| Crystal | Symmetry | Theory | Result |
|---|---|---|---|
| RuTiP | P6̄2m | r2SCAN | resistivity times mean free path along worst axis 29.3 ×10⁻¹⁶ Ω m² |
| MnCr | Imma | r2SCAN | largest spin moment within a sphere 3.69 μB |
| Ga₃La₂Si | Pmm2 | r2SCAN | width of hyperbolic range 0.00 eV; mean interband ε2 from 800 to 2500 nm 17 |
| PtY₅ | C2/m | r2SCAN | electrons per atom (filled shells, Y 4d) 2.0; band centre from the Fermi level (filled shells, Y 4d) -1.29 eV; electrons per atom (filled shells, Pt 5d) 9.0; band centre from the Fermi level (filled shells, Pt 5d) -3.68 eV |
| Rb₃Sn₂S₂O₈Cl₃ | C2/m | r2SCAN + spin-orbit coupling | valence spin splitting 0.00 meV; valence spin splitting coefficient α 0.00 eV Å; conduction spin splitting 0.00 meV; conduction spin splitting coefficient α 0.00 eV Å |
| Pt₂EuNaP₂ | P6₃/mmc | r2SCAN | electrons per atom (filled shells, Eu 5d) 1.8; electrons per atom (filled shells, Eu 4f) 6.7; band centre from the Fermi level (filled shells, Eu 4f) -0.36 eV; electrons per atom (filled shells, Pt 5d) 9.0; band centre from the Fermi level (filled shells, Pt 5d) -3.63 eV; electrons per atom (filled shells, P 3p) 3.7 |
| C₁₀H₁₄Cl₂N₈O₃ | P1̄ | HSE06 | calculated band gap 4.7 eV |
| Zn₂Mg₂BaGe₂ | R3̄m | r2SCAN | field gradient Vzz (Ge) -4.52 ×10²¹ V/m²; field gradient's asymmetry (Ge) 0.00; quadrupole coupling size (Ge) 21.4 MHz; highest NQR line (Ge) 3.57 MHz |